{"formula": "NbWSe2Te2", "sg": "P3m1, No. 156", "xc": "optB86b-vdW", "remark": "doubtful: it includes the strain energy of another functional's geometry", "heat of formation [eV per atom]": -0.45}
{"formula": "Mg4ZnSSe4", "sg": "R3m", "xc": "SCAN+rVV10", "remark": "doubtful: it includes the strain energy of another functional's geometry", "heat of formation [eV per atom]": -1.34}
{"formula": "Na2InYIBr5", "sg": "P1", "xc": "LDA", "remark": "doubtful: it includes the strain energy of another functional's geometry", "heat of formation [eV per atom]": -1.68}
{"formula": "3R-copper gallium oxide", "xc": "RPA@r2SCAN", "heat of formation [eV per atom]": -1.58}
{"formula": "Ga2Al5Sb7", "sg": "R3m, No. 160", "xc": "r²SCAN", "heat of formation [eV per atom]": -0.26}
{"formula": "Al3BN2P2", "sg": "P3m1", "xc": "GGA-PBEsol", "heat of formation [eV per atom]": -0.69}
{"formula": "Sc2WN4", "sg": "Fddd, No. 70", "xc": "LDA", "heat of formation [eV per atom]": -1.41}
{"formula": "Pb3Ge7", "sg": "R3m, No. 160", "xc": "r²SCAN", "heat of formation [eV per atom]": 0.18}
{"formula": "Cd2YPO6", "sg": "R-3, No. 148", "xc": "MACE-MPA-0 (machine-learned potential)", "heat of formation [eV per atom]": -2.09}
{"formula": "CsHgInBr6", "sg": "P312", "xc": "PET-MAD-S 1.6 (machine-learned potential)", "heat of formation [eV per atom]": -1.22}
{"formula": "CaYSeS", "sg": "R3m, No. 160", "xc": "GGA-PBEsol", "heat of formation [eV per atom]": -2.06}
{"formula": "InGaAlSb3", "sg": "Cmc21, No. 36", "xc": "LDA", "heat of formation [eV per atom]": -0.13}
{"formula": "Ru3Zn", "sg": "I4/mmm", "xc": "r²SCAN", "heat of formation [eV per atom]": 0.15}
{"formula": "ZrVC", "sg": "P21/m", "xc": "GGA-PBEsol", "heat of formation [eV per atom]": -0.46}
{"formula": "Hg4SSe2Te", "sg": "P2/m", "xc": "r²SCAN", "heat of formation [eV per atom]": -0.07}
{"formula": "RbLiTeI6", "sg": "P312", "xc": "r²SCAN", "heat of formation [eV per atom]": -0.91}
{"formula": "LiAuC2", "sg": "P-6m2", "xc": "SOGGA", "heat of formation [eV per atom]": 0.37}
{"formula": "boron arsenide (BAs)", "sg": "P63/mmc, No. 194", "xc": "MS-PBEl", "heat of formation [eV per atom]": 0.97}
{"formula": "TiCuAl5", "sg": "P4/mmm", "xc": "r²SCAN", "heat of formation [eV per atom]": -0.25}
{"formula": "RbK4AuAs2", "sg": "R-3m, No. 166", "xc": "vdW-DF-cx", "heat of formation [eV per atom]": -0.53}
{"formula": "ZrTa2C2", "sg": "Immm, No. 71", "xc": "GGA-PBEsol", "heat of formation [eV per atom]": -0.75}
{"formula": "In2SeS", "sg": "Pmn21", "xc": "GGA-PBEsol", "remark": "doubtful: it relaxed to a cell whose proportions differ from the given one's by over 8%", "heat of formation [eV per atom]": -0.49}
{"formula": "Mg3TaN3", "sg": "Cmcm, No. 63", "xc": "GGA-PBEsol", "heat of formation [eV per atom]": -0.86}
{"formula": "ZrCuSi2", "sg": "P4/nmm", "xc": "MACE-MPA-0 (machine-learned potential)", "heat of formation [eV per atom]": -0.55}
{"formula": "PdAu2InSb2", "sg": "P-4m2, No. 115", "xc": "GGA-PBEsol", "heat of formation [eV per atom]": -0.04}
{"formula": "Mg2PtAg", "sg": "P4/mmm, No. 123", "xc": "GGA-PBEsol", "heat of formation [eV per atom]": -0.53}
{"formula": "CdZnAl3InO8", "sg": "Cm, No. 8", "xc": "LDA", "heat of formation [eV per atom]": -2.53}
{"formula": "BaGeF4", "sg": "Amm2, No. 38", "xc": "r²SCAN", "heat of formation [eV per atom]": -3.13}
{"formula": "Ta3Pd", "sg": "Pm-3n, No. 223", "xc": "rev-vdW-DF2", "heat of formation [eV per atom]": -0.15}
{"formula": "monoclinic barium bismuthate", "sg": "C2/m, No. 12", "xc": "HSE", "heat of formation [eV per atom]": -1.78}
{"formula": "Ca2RhNiZn", "sg": "Imm2, No. 44", "xc": "LDA", "remark": "doubtful: it includes the strain energy of another functional's geometry", "heat of formation [eV per atom]": -0.37}
{"formula": "Zr4ZnInN2", "sg": "P-6m2, No. 187", "xc": "SevenNet-0 (machine-learned potential)", "heat of formation [eV per atom]": -1.04}